* amorphous SiO$_2$ surface with an OH density of 4.1 nm⁻², bis(cyclopentadienyl)dihydridomolybdenum adsorbed on a full inhibitor layer of (dimethylamino)trimethylsilane (bound by SiMe3(NMe2) + H* → SiC3H9* + C2H7N; 2.8 per nm²), at a gas pressure of 10 Pa, in a 1.45 nm² simulation cell: transition-state theory on optB88-vdW//r2SCAN+rVV10 (remark: not checked against measurements; one patch of a glass that a learned potential made; the slab has a lower form; with estimated vibrations) log10 θ$_{mol}$,eq (fractional, non-reactive) at 250 °C -6.3